{"formula": "HfTiSi4", "sg": "F222", "case": "-1.2% biaxial strain in the (001) plane", "xc": "DFT-PBEsol", "remark": "doubtful", "total energy per atom referenced to zero strain [meV per atom]": 4.812}
{"formula": "NiRh4Ru", "sg": "Amm2, No. 38", "xc": "MVS", "density of electronic states g(E) within roughly 0.2 eV on either side of the Fermi level [states/eV per atom]": 1.396, "spin polarization ratio near the Fermi energy [%]": 5.98, "largest local magnetic moment (spin contribution) [μB]": 0.813}
{"formula": "ULa6O12", "sg": "R-3, No. 148", "case": "+1.5% (0001) biaxial strain, out-of-plane dimension fixed", "xc": "DFT-r2SCAN", "remark": "without LO-TO splitting", "top zone-centre optical mode [cm^-1]": 676}
{"formula": "VMnCoPd", "sg": "Pmmm", "xc": "DFT (LDA)", "remark": "doubtful", "B_0 [GPa]": 242}
{"formula": "GeClBr", "sg": "C2/m, No. 12", "xc": "GAM", "remark": "doubtful", "m_h* (harmonic average over directions) [m₀]": 2.050}
{"formula": "ordered La2Hf0.5Zr0.5O5", "sg": "Amm2, No. 38", "xc": "DFT-r2SCAN", "theoretical smallest valence-to-conduction band gap at the same k-point [eV]": 4.067}
{"formula": "Al3Sc5C", "sg": "P6_3/mcm, No. 193", "xc": "BEEF-vdW", "remark": "doubtful: it includes the strain energy of another functional's geometry", "E_f [eV per atom]": -0.41}
{"formula": "Pd5Pt2Fe3", "sg": "P4/mmm, No. 123", "xc": "optPBE-vdW", "theoretical E_gap [eV]": 0.00}